Computed values

* MgIn$_2$N$_2$ (space group No. 166): hybrid DFT (HSE06) calculated smallest direct gap 1.12 eV, calculated electronic band gap E$_g$ with SOC included 1.05 eV
* Nb$_3$SBr$_4$Cl$_3$ (space group No. 156): hybrid DFT (HSE06) calculated smallest direct gap 1.61 eV